[r2SCAN+SOC] SrIrGe3 (Fmm2, #42): cell volume per atom = 20.3 Å^3/atom